{"compound": "carlinite (thallium(I) sulfide)", "method": "r2SCAN+rVV10", "bulk elastic modulus [GPa]": 22}